{"compound": "(2×2)-O_fcc/Ir(111) at θ_O = 0.25", "system": "surface Ir atom (bonded to 9 Ir, and to C of the adsorbate; 1.1 Å below the adsorbate-free surface's top heavy atom) beside intact adsorbed CO, adsorbed at a surface density of 0.98 × 10¹⁴ per cm²", "method": "r²SCAN ΔSCF on r²SCAN+rVV10 geometries", "Fermi-referenced Ir 4f7/2 XPS binding energy calibrated to a single measured peak [eV]": 60.97, "ΔE_B(Ir 4f7/2) relative to the substrate line [eV]": 0.16, "initial-state part of BE(Ir 4f7/2) − BE(substrate Ir 4f7/2) [eV]": -0.21, "final-state contribution to the Ir 4f7/2 core-level shift relative to the substrate peak [eV]": 0.37}